{"compound": "CaCoAl4As2", "space_group": "R-3m", "method": "r2SCAN", "shear modulus μ [GPa]": 61, "elastic modulus (E) [GPa]": 146}
{"compound": "KNaMgBr2Cl2", "space_group": "Pnma", "method": "r2SCAN", "shear modulus μ [GPa]": 5, "elastic modulus (E) [GPa]": 13}
{"compound": "BiSnTe", "space_group": "Imm2", "method": "r2SCAN", "shear modulus μ [GPa]": 18, "elastic modulus (E) [GPa]": 45}
{"compound": "CuAu-I-type GaSb0.5As0.5", "method": "r2SCAN+rVV10", "shear modulus μ [GPa]": 40, "elastic modulus (E) [GPa]": 99}